First-principles data

Task: estimate the DD-RSH-CAM result for Nb on Zr's site in ZrO2 (space group Pca21) (remark: this method missed its lab check on levels).
Answer: zero-phonon line for hole capture in charge state 0 4.40 eV, Franck–Condon shift for hole capture at charge 0 1.10 eV, mean phonon energy of the q → q + 1 hole-capture transition with q = 0 76 meV, Huang–Rhys factor (lower bound) for hole capture in the 0 charge state 14.5, classical hole capture barrier (q = 0) 2.48 eV and peak photon energy emitted if hole capture by the 0 charge state is radiative 3.30 eV

Q: What does DD-RSH-CAM give for a lanthanum-for-silicon substitution (La_Si) in HfSiO₄ (space group I4₁/amd) (remark: a charge may not be stable; this method missed its lab check on levels)?
A: The 0–0 transition energy for electron capture starting from charge state 0 is 5.57 eV, the reorganization energy for electron capture by the q = 0 defect is 1.72 eV, the mean energy of the phonons coupled to electron capture by a center of charge 0 is 91 meV, the lower bound on the Huang–Rhys factor S for electron capture in charge state 0 is 18.8, the classical electron capture barrier for charge state 0 is 2.16 eV and the free-to-bound emission peak (radiative electron capture, initial q = 0) is 3.85 eV.